Task: estimate the r²SCAN result for Ni9Ge (space group P4/mmm, tetragonal).
Answer: mass density 9.30 g cm⁻³, energy relative to the most stable decomposition products 9 meV per atom, cohesive energy per atom 4.66 eV/atom and density of states at the Fermi level 0.96 per eV per atom

Task: estimate the r²SCAN result for anti-NiAs-type RhB.
Answer: mass density 9.35 g cm⁻³, energy relative to the most stable decomposition products -64 meV per atom, cohesive energy per atom 6.25 eV/atom and density of states at the Fermi level 0.13 per eV per atom